At the DFT-PBEsol level, rhombohedral CsS₃Cl in R3m, No. 160 (remark: without LO-TO splitting) shows a top zone-centre optical mode of 512 cm⁻¹.
At the DFT-r2SCAN level, cubic neptunium monosulfide (NpS) in Pm-3m, No. 221 (remark: doubtful; without LO-TO splitting) shows a top zone-centre optical mode of 169 cm⁻¹.
At the SevenNet-0 (machine-learned potential) level, rhombohedral Ru₂CuAl₄ in R-3m, No. 166 (remark: without LO-TO splitting) shows a top zone-centre optical mode of 317 cm⁻¹.
According to PET-OMAD-S+D3(BJ) (machine-learned potential), triclinic CH₃F₂NOS in P-1, No. 2 (pressure: 0.5 GPa) (remark: without LO-TO splitting) has a top zone-centre optical mode of 3059 cm⁻¹.
According to MACE-MPA-0 (machine-learned potential), tetragonal Ti₂NbGe₂ in P4/mbm, No. 127 (remark: without LO-TO splitting) has a top zone-centre optical mode of 262 cm⁻¹.
At the MACE-MPA-0 (machine-learned potential) level, tetragonal Li₂CuCl₃ in I4/mmm, No. 139 (remark: without LO-TO splitting) shows a top zone-centre optical mode of 236 cm⁻¹.
At the DFT-r2SCAN level, orthorhombic lead chlorobromide (PbBrCl) in Cmmm, No. 65 (in the CaBrCl lattice) (remark: without LO-TO splitting) shows a top zone-centre optical mode of 289 cm⁻¹.
At the DFT-HSE06 level, tetragonal ZnSc₂GeN₄ in I-42m, No. 121 (remark: without LO-TO splitting) shows a top zone-centre optical mode of 726 cm⁻¹.
According to PET-OMat-S (machine-learned potential), LaY4 in I4/m (remark: without LO-TO splitting) has a top zone-centre optical mode of 120 cm⁻¹.
According to PET-OMat-S (machine-learned potential), Ga4Al4P5As3 in P3m1 (remark: without LO-TO splitting) has a top zone-centre optical mode of 440 cm⁻¹.
At the SevenNet-0 (machine-learned potential) level, tetragonal CaAg₂S₂ in I4₁/amd, No. 141 (remark: without LO-TO splitting) shows a top zone-centre optical mode of 304 cm⁻¹.
At the DFT-PBEsol level, tetragonal YAg₂In₂ in I4/mmm, No. 139 (remark: without LO-TO splitting) shows a top zone-centre optical mode of 205 cm⁻¹.